Simulation summary

Formula & System & Theory & Remark & Result \\
\hline
4H-SiC (P63mc) with Sb on 2.78% of the C sites (1.3×10²¹ cm⁻³) & periodic array of neutral dopants, site beside 4 Si (hexagonal), at the undoped r2SCAN lattice, site symmetry 3m, no spin-orbit coupling & TASK on r2SCAN geometries & not checked against measurements; another form is close in energy, and other methods may prefer it & ratio of free-electron concentration to dopant concentration 1 \\
InP (F-43m) at 6.25% Se occupancy of the P site (1.2×10²¹ Se atoms per cm³) & periodically repeated neutral impurity, at the pure host's r2SCAN+rVV10 lattice constants, SOC not included & HSE06 on r2SCAN geometries & not checked against measurements & ratio of free-electron concentration to dopant concentration 1; calculated undoped host band gap 1.389 eV \\
In$_2$O$_3$:H (Ia-3, 4.17% of O sites, [H] = 1.9×10²¹ cm⁻³) & periodically repeated neutral dopants, lattice constants fixed at the undoped r2SCAN values, no SOC & HSE06 on r2SCAN geometries & not checked against measurements & ratio of free-electron concentration to dopant concentration 1; calculated undoped host band gap 2.587 eV \\
InAs (F-43m) at 6.25% Si occupancy of the In site (1.1×10²¹ Si atoms per cm³) & periodically repeated neutral impurity, at the pure host's r2SCAN+rVV10 lattice constants, SOC not included & r2SCAN & not checked against measurements & ratio of free-electron concentration to dopant concentration 1 \\
F-doped SnO$_2$ (P42/mnm, 1.04% of O sites substituted, 5.7×10²⁰ cm⁻³) & periodically repeated neutral dopants, lattice constants fixed at the undoped r2SCAN values, no SOC & r2SCAN & not checked against measurements & ratio of free-electron concentration to dopant concentration 1 \\
As-doped Si$_3$Ge (P-4m2, 2.08% of Ge sites substituted, 2.5×10²⁰ cm⁻³) & chemically ordered alloy, periodic neutral impurities, r2SCAN lattice of the undoped host, spin-orbit coupling neglected & r2SCAN & not checked against measurements & ratio of free-electron concentration to dopant concentration 1 \\
SiGe (F-43m) at 6.25% P occupancy of the Si site (1.5×10²¹ P atoms per cm³) & chemically ordered alloy, periodic neutral impurities, r2SCAN lattice of the undoped host, spin-orbit coupling neglected & TASK on r2SCAN geometries & not checked against measurements & ratio of free-electron concentration to dopant concentration 1 \\
Si3Ge (P-4m2) with Sb on 2.08% of the Ge sites (2.5×10²⁰ cm⁻³) & ordered alloy, periodic array of neutral dopants, at the undoped r2SCAN lattice, no spin-orbit coupling & TASK on r2SCAN geometries & not checked against measurements & ratio of free-electron concentration to dopant concentration 1 \\